DFT results

Formula & Space group & System & Method & Remark & Result \\
\hline
(0 0 1)-oriented LaCrF$_{6}$ surface & Fm$\bar{3}$m, No. 225 & 4.2 Å thick & PBEsol+DMFT & - & largest persistent d-electron local moment in the paramagnet 2.918 Bohr magnetons; maximum instantaneous local moment of a d shell 3.001 Bohr magnetons \\
TaNb$_{5}$C$_{3}$ & R3, No. 146 & neutral Nb vacancy (VNb) (site 3 of 3), 36 atoms per supercell & GGA-PBEsol & - & DOS within ~0.4 eV of E$_{F}$ 0.562 states/eV per atom \\
ScCd$_{3}$InO$_{6}$ & R3m, No. 160 & Na at the Cd position (NaCd) (site 2 of 3), 1 out of 12 & GGA-PBEsol & doubtful: the moment doesn't fit the electron count, so bands are partly filled on this k-mesh & total magnetic moment per cell 0.776 Bohr magnetons; largest single-site spin moment (m$_{max}$) 0.158 Bohr magnetons \\
NbS & P$\bar{3}$m1, No. 164 & vanadium at the Nb position, 1 out of 18 & r2SCAN+SOC & - & substitution energy E$_{sub}$ 0.31 eV \\
(1 1 0)-oriented MgRu$_{2}$Al$_{3}$ surface & P4/mmm, No. 123 & 8.7 Å thick & GGA-PBEsol & - & theoretical band gap 0.00 eV \\
PdNiAu$_{2}$Sn$_{4}$ & P2/m, No. 10 & Ge at the Sn position (GeSn) (6-fold site), 1 out of 16 & r²SCAN & - & DOS within ~0.4 eV of E$_{F}$ 0.386 states/eV per atom \\
Ca3GeS4 & Pmm2 & - & r²SCAN & - & lattice parameter a 3.964 Å; b lattice parameter 11.34 Å; lattice parameter c 4.047 Å \\
Au$_{3}$Al$_{2}$ & Pnma, No. 62 & Cu at the Au position (CuAu) (next to 6 Al and 4 Au), 1 out of 24 & r²SCAN & - & lattice parameter a 11.97 Å; b lattice parameter 3.666 Å; lattice parameter c 7.993 Å; ⟨d$_{NN}$⟩ (dopant site, 10-fold coordination) 2.711 Å; change in average atomic volume -0.837 % \\
Ti$_{3}$PtC$_{2}$ & P6$_{3}$/mmc, No. 194 & Si at the C position (SiC), 1 out of 16 & r²SCAN & - & DOS within ~0.4 eV of E$_{F}$ 0.527 states/eV per atom \\
Li$_{2}$TlMnBr$_{6}$ & P$\bar{1}$, No. 2 & - & HSE & - & largest single-site spin moment (m$_{max}$) 4.069 Bohr magnetons \\
La3Cu2Al3 & P21/m & Ni substituting for Cu, 1 in 8 & r²SCAN & - & substitution energy E$_{sub}$ -0.16 eV \\
Lu$_{2}$ZrO$_{5}$ & - & thin film exposing the (001) face, thickness ≈ 11 Å, indices referred to the ordered cell & HSE12s+SOC & - & electron affinity (EA) 1.06 eV \\